## Ni₅Cu₃In₄ (space group P2/m), neutral point defect V_Cu (next to 2 Cu, 4 In and 6 Ni), 24-atom cell
HSE06 results
near-Fermi-level density of states (DOS, window half-width ≈ 0.4 eV): 0.378 states/eV per atom